According to r²SCAN, orthorhombic HfTe3Se in Ama2 has an average bond length from Se to its 3 closest atoms of 2.771 angstrom.
At the r2SCAN+rVV10 level, NbPt2SeS2Te3 in Cm shows an average bond length from Se to its 3 closest atoms of 2.560 angstrom and an average bond length from S to its 3 closest atoms of 2.443 angstrom.
At the r2SCAN+D3(BJ) level, monoclinic TaSn2VTe2Se6 in Pm shows an average bond length from Se to its 3 closest atoms of 2.642 angstrom and an average bond length from Te to its 3 closest atoms of 2.904 angstrom.